First-principles data

According to r²SCAN-D4//ωB97X-D3(BJ), the gas-phase reaction e + PbO$_2$ → PbO + O⁺ + 2e (remark: not checked against measurements) has a thermochemical threshold energy at 0 K of 15.58 eV.
According to DFT (r2SCAN), the Σ5 (210)[001] symmetric tilt CSL boundary in L1₂ Al$_3$Sc with Al substituted by Zn (substituting on the most open Al site, one solute atom per 1.12 nm²) (remark: not checked against measurements) has a segregation energy from a substitutional site in bulk Al3Sc (negative if bound) of -0.28 eV.
According to ωB97M-V/SMD//B3LYP-D4, Si-Si scission by HF(aq) (Si model cluster: Si(OH)$_3$-SiH$_3$) (6 further explicit waters, etchant at 1 mol/L, associative path) (remark: this method missed its lab check) has a Gibbs energy barrier at 25 °C (largest rise from the reactants or any minimum reached first) of 71.1 kJ/mol, a log10 of the Eyring rate per bond in s⁻¹ (25 °C, 1 mol/L of etchant) of 0.3 and a log10 of the second-order Eyring rate constant per bond in L mol⁻¹ s⁻¹ (25 °C, dilute limit) of 0.3.
At the optB88-vdW//rev-vdW-DF2 level, the reaction MoO(Cp)* → MoO* + (Cp)* on Mo(111) (remark: the same calculation in rev-vdW-DF2 missed its lab check) shows an activation barrier from the adsorbed reactant of 0.50 eV.
According to scalar-relativistic ωB97M-V, an isolated Cd⁰–In⁰ atom pair (lowest electronic state found, spin-unrestricted) (remark: unlike r2SCAN's) has a net number of unpaired spins (0.5 Å apart) of 3.
According to DFT (PBEsol), antipolar orthorhombic (Pbca) ZrO2 with Sr on 6.25% of the cation sites and compensating vacancies on 3.12% of the O sites, with the dopants filling adjacent cation planes in turn, normal to the polar phase's b axis (stress-free, Zr30Sr2O62 cell) (remark: not checked against measurements) has a shortest edge of the pseudocubic cell of 5.037 Å, a middle edge of the pseudocubic cell of 5.129 Å and a longest edge of the pseudocubic cell of 5.276 Å.
At the PBE0-D3(BJ)//ωB97X-D3(BJ) level, the gas-phase ion-pair formation e⁻ + ZnMe(OPh) → Zn(OPh)⁻ + CH3⁺ + e⁻ (remark: not checked against measurements) shows a thermochemical threshold energy at 0 K of 10.91 eV.
According to DD-r²SCAN + one-dimensional multiphonon theory with HSE06 coupling, Pt on Si's site next to Sn on Si's site in diamond cubic Si (Fd-3m) (net spin 0 μB at charge 0 and 1 μB at charge -1) (remark: the spin is unsure; from an extrapolated curve; such values missed their lab check badly, and real capture can be far faster) has a direct multiphonon capture cross-section at 300 K (electron capture at charge 0) of 3e-15 cm².